RhCoCuNi [Pmm2] was studied in DFT-PBE, where its average distance d_avg from Cu to the 12 nearest atoms equals 2.583 angstrom.